DFT results

Q: What does PET-OMat-S (machine-learned potential) give for a neutral vacancy on the Cu sublattice in CuInSn [R-3m, no. 166] (24-atom supercell, referenced to the pure elements)?
A: The defect formation energy is 0.28 eV.

Q: What does hybrid DFT (HSE06) give for neutral interstitial Pt in SrLaPt2P2 [P6_3/mmc, no. 194] (48-atom supercell, referenced to the pure elements) (remark: doubtful: it includes the strain energy of another functional's geometry)?
A: The defect formation energy is 0.80 eV.

Q: What does vdW-DF-cx give for a neutral interstitial C atom in LaZnSi [P6_3/mmc, no. 194] (36-atom supercell, referenced to the pure elements) (remark: doubtful: it includes the strain energy of another functional's geometry)?
A: The defect formation energy is 1.20 eV.

Task: estimate the DFT (LDA) result for a neutral vacancy on the As sublattice in RbMnAs [P4/nmm, no. 129] (24-atom supercell, referenced to the pure elements) (remark: doubtful: it includes the strain energy of another functional's geometry).
Answer: defect formation energy 3.41 eV

Q: What does hybrid DFT (HSE06) give for a neutral N-on-C antisite (site 1 of 2) in Zr5C4N [Immm, no. 71] (30-atom supercell, referenced to the pure elements) (remark: doubtful: it includes the strain energy of another functional's geometry)?
A: The defect formation energy is -1.86 eV.

Q: What does SG4 give for a neutral P vacancy (site 2 of 2) in ZrP [R3m] (28-atom cell, P-rich) (remark: doubtful: it includes the strain energy of another functional's geometry)?
A: The defect formation energy is 3.96 eV.

Q: What does hybrid DFT (HSE06) give for a neutral vacancy on the N sublattice (site 3 of 3) in Ta3W2N5 [P-6m2, no. 187] (40-atom supercell, referenced to the pure elements) (remark: doubtful: it includes the strain energy of another functional's geometry)?
A: The defect formation energy is 3.77 eV.

Task: estimate the DFT (LDA) result for a neutral vacancy on the Y sublattice (site 3 of 3) in Y5C [R-3m, no. 166] (yttrium-rich, 24 atoms/cell) (remark: doubtful: it includes the strain energy of another functional's geometry).
Answer: defect formation energy 2.24 eV